Simulation summary

[r2SCAN+rVV10] amorphous 83SiO2–17GeO2 (mol%) (remark: a learned potential made the glass): density ρ = 2.572 g/cm³, Young's modulus = 66.2 GPa, average cation coordination = 4.01, mean bond distance = 1.643 Å, formation energy = -2.75 eV/atom